DFT results

ZrZnGe (P4/nmm) by r²SCAN → plasma frequency ωp 3.24 eV, rms band velocity at the Fermi level 4.77 ×10⁵ m/s, ρ·λ 24.5 ×10⁻¹⁶ Ω m², lowest plasma frequency ωp 2.96 eV, maximum Drude plasma frequency 3.73 eV, ρ × λ (best axis) 19.0 ×10⁻¹⁶ Ω m²
monoclinic CaFeIrC₂ (Cm) by r²SCAN → plasma frequency ωp 1.91 eV, rms band velocity at the Fermi level 2.88 ×10⁵ m/s, ρ·λ 41.4 ×10⁻¹⁶ Ω m², lowest plasma frequency ωp 1.32 eV, maximum Drude plasma frequency 2.15 eV, ρ × λ (best axis) 34.3 ×10⁻¹⁶ Ω m²
orthorhombic VIrGa (Cmcm) by r²SCAN → plasma frequency ωp 3.71 eV, rms band velocity at the Fermi level 3.83 ×10⁵ m/s, ρ·λ 14.9 ×10⁻¹⁶ Ω m², lowest plasma frequency ωp 2.40 eV, maximum Drude plasma frequency 4.95 eV, ρ × λ (best axis) 7.93 ×10⁻¹⁶ Ω m²
tetragonal Zr₄NiGe (P4/mcc) by r²SCAN → plasma frequency ωp 2.70 eV, rms band velocity at the Fermi level 2.53 ×10⁵ m/s, ρ·λ 19.0 ×10⁻¹⁶ Ω m², lowest plasma frequency ωp 2.25 eV, maximum Drude plasma frequency 3.43 eV, ρ × λ (best axis) 12.6 ×10⁻¹⁶ Ω m²
trigonal EuMn₂As₂ (P-3m1) by r²SCAN → plasma frequency ωp 0.74 eV, rms band velocity at the Fermi level 1.86 ×10⁵ m/s, ρ·λ 175 ×10⁻¹⁶ Ω m², lowest plasma frequency ωp 0.59 eV, maximum Drude plasma frequency 0.80 eV, ρ × λ (best axis) 152 ×10⁻¹⁶ Ω m²
tetragonal Ca₂MgGaN (P4/mmm) by r²SCAN → plasma frequency ωp 3.12 eV, rms band velocity at the Fermi level 3.76 ×10⁵ m/s, ρ·λ 20.0 ×10⁻¹⁶ Ω m², lowest plasma frequency ωp 1.81 eV, maximum Drude plasma frequency 3.60 eV, ρ × λ (best axis) 15.5 ×10⁻¹⁶ Ω m²
tetragonal LaIrAl₅ (P4/mmm) by r²SCAN → plasma frequency ωp 4.60 eV, rms band velocity at the Fermi level 8.11 ×10⁵ m/s, ρ·λ 19.4 ×10⁻¹⁶ Ω m², lowest plasma frequency ωp 2.91 eV, maximum Drude plasma frequency 5.24 eV, ρ × λ (best axis) 15.0 ×10⁻¹⁶ Ω m²
Ni2PdZn4 (I4/mmm) by r²SCAN → plasma frequency ωp 4.63 eV, rms band velocity at the Fermi level 5.61 ×10⁵ m/s, ρ·λ 14.5 ×10⁻¹⁶ Ω m², lowest plasma frequency ωp 4.16 eV, maximum Drude plasma frequency 4.85 eV, ρ × λ (best axis) 13.2 ×10⁻¹⁶ Ω m²
TiPdAgIn (F-43m) by r²SCAN → plasma frequency ωp 3.32 eV, rms band velocity at the Fermi level 3.84 ×10⁵ m/s, ρ·λ 17.5 ×10⁻¹⁶ Ω m²
Sc2CuZn2 (C2/m) by r²SCAN → plasma frequency ωp 3.40 eV, rms band velocity at the Fermi level 3.32 ×10⁵ m/s, ρ·λ 15.6 ×10⁻¹⁶ Ω m², lowest plasma frequency ωp 2.37 eV, maximum Drude plasma frequency 4.56 eV, ρ × λ (best axis) 9.38 ×10⁻¹⁶ Ω m²
orthorhombic ErPdGa₂ (Cmcm) by r²SCAN → plasma frequency ωp 4.58 eV, rms band velocity at the Fermi level 6.38 ×10⁵ m/s, ρ·λ 15.6 ×10⁻¹⁶ Ω m², lowest plasma frequency ωp 4.47 eV, maximum Drude plasma frequency 4.74 eV, ρ × λ (best axis) 13.8 ×10⁻¹⁶ Ω m²
tetragonal Nb₄GaGe (P4/mcc) by r²SCAN → plasma frequency ωp 3.62 eV, rms band velocity at the Fermi level 3.71 ×10⁵ m/s, ρ·λ 14.7 ×10⁻¹⁶ Ω m², lowest plasma frequency ωp 2.98 eV, maximum Drude plasma frequency 4.65 eV, ρ × λ (best axis) 8.68 ×10⁻¹⁶ Ω m²